First-principles data

According to DFT-HSE06, Nb2Mg in I4/mmm (remark: without LO-TO splitting) has a highest-frequency Γ mode without LO–TO splitting of 293 cm-1.
According to MACE-MPA-0 (machine-learned potential), cubic Ge1 O1 Pb3 in No. 221 (remark: without LO-TO splitting) has a highest-frequency Γ mode without LO–TO splitting of 97 cm-1.
According to PET-OMat-S (machine-learned potential), hexagonal B1 Co6 Pb2 in No. 189 (remark: without LO-TO splitting) has a highest-frequency Γ mode without LO–TO splitting of 519 cm-1.
According to r²SCAN+D3(BJ), monoclinic C5H8N4O4 in No. 9 (at 2 GPa) (remark: without LO-TO splitting) has a highest-frequency Γ mode without LO–TO splitting of 3570 cm-1.